Calculated properties

MACE-MPA-0 (machine-learned potential) predicts that ordered RhZn0.5Mg0.5 in P4/mmm, #123 has a bulk modulus B of 126 GPa.